First-principles data

| Crystal | Symmetry | System | Functional | Remark | Work function [eV] |
|---|---|---|---|---|---|
| LaAg2Al2 | I4/mmm, #139 | (100)-oriented surface, thickness t = 6.7 Å | r2SCAN | - | 3.66 |
| ZrTaC2 | C2/m, #12 | (010)-oriented surface, thickness t = 6.4 Å | BLYP | - | 3.04 |
| ThSe (thorium monoselenide) | Pm-3m, #221 | (110)-oriented surface, thickness t = 15.3 Å | TASK | - | 0.88 |
| WCo5Al4 | P4/mmm | (110) surface, 5.9 Å film | PBEsol | - | 4.86 |
| YRhBi2 | P4/nmm, #129 | (100)-oriented surface, thickness t = 11.3 Å | r2SCAN+SOC | - | 3.97 |
| ZrSnSe4 | C2/m | sheet, 2 layers | rev-vdW-DF2 | - | 6.08 |
| Mn6Co5Ge | Cmmm, #65 | (010)-oriented surface, thickness t = 6.0 Å | r2SCAN | doubtful | 4.48 |
| Sc2InS | - | (11-20)-oriented slab, thickness t ≈ 9 Å (ordered-cell indices), Te substitution at the outermost S sites | HSEsol | - | 3.34 |
| Pt3SeTe5 | P31m, #157 | (10-10)-oriented surface, thickness t = 12.1 Å | r2SCAN | - | 4.89 |
| ZrPtGe | P63mc | (11-20) surface, 6.4 Å film | optPBE-vdW | - | 4.50 |
| Hf3Ti2In | Cmmm, #65 | (010)-oriented surface, thickness t = 6.6 Å | r2SCAN | - | 3.87 |
| ScAgCuIn | F-43m, #216 | (110)-oriented surface, thickness t = 13.8 Å | AM05 | - | 3.77 |
| ScZrP2 | P4/mmm, #123 | (110)-oriented surface, thickness t = 7.9 Å | LDA+SOC | - | 3.99 |
| YScSb2 | - | (001) film, about 8 Å thick ({110} on the underlying cubic axes), with P for the outermost Sb | PBEsol+SOC | - | 3.50 |
| CoCu2Al3 | P3m1, #156 | (11-20)-oriented surface, thickness t = 6.8 Å | HSE06 | - | 4.17 |
| Rh4InSn6 | I-42m, #121 | (100)-oriented surface, thickness t = 10.3 Å | PBEsol | - | 4.47 |
| Mo2CrRuN4 | P3m1, #156 | (11-20)-oriented surface, thickness t = 7.0 Å | HSE06 | - | 4.48 |
| CaCu2Zn2 | I4/mmm, #139 | (100)-oriented surface, thickness t = 8.2 Å | HSEsol | - | 3.68 |
| Ba2Al | P-62m, #189 | (10-10)-oriented surface, thickness t = 7.6 Å | HSE06 | - | 2.08 |
| La4RhPd | P4/mcc, #124 | (101)-oriented surface, thickness t = 4.7 Å | r2SCAN | - | 2.70 |
| Sr2Ca2In2N | I41/amd, #141 | (110)-oriented surface, thickness t = 7.3 Å | r2SCAN+D3(BJ)-ATM | - | 2.44 |
| MnAl5 | P6322, #182 | (10-10)-oriented surface, thickness t = 8.2 Å | PBEsol | doubtful | 4.19 |
| W3MoC4 | P-6m2, #187 | (11-20)-oriented surface, thickness t = 4.3 Å | rev-vdW-DF2 | - | 4.69 |
| BaSrGe2 | Pmc21 | (010) surface, 18.8 Å film | v2-sregTM | - | 2.60 |